AlGaPb2S5 (space group #36) by r2SCAN meta-GGA -> electric field gradient V_zz at Ga -4.70 ×10²¹ V/m², Ga quadrupolar asymmetry parameter η_Q 0.41, abs(C_Q) for Ga 19.4 MHz, highest pure quadrupole resonance frequency of gallium 9.99 MHz, electric field gradient V_zz at Al 0.36 ×10²¹ V/m², Al quadrupolar asymmetry parameter η_Q 0.47